DFT results

r²SCAN predicts that Cl4LiNa3 (space group #221) has a V/N of 21 A^3/atom.

PBE predicts that the (001) surface of eta-AuSn4 (space group Ccce) (6.7 Å film) has a surface energy σ of 0.4 J/m^2.

PBEsol gives Al_{Ga} in GaIn3N4 (space group #6) (1 in 4) a unit-cell parameter a of 5.568 angstrom, a unit cell dimension b of 3.428 angstrom, a c-axis length of 5.971 angstrom, a mean dopant–neighbour distance over the 4 closest atoms of 1.939 angstrom and a volume change per atom of -0.529 %.

PBE gives a (100) slab of NbO4W (space group #113) (7.4 Å film) a density of electronic states g(E) within roughly 0.2 eV on either side of the Fermi level of 0.148 states/eV per atom.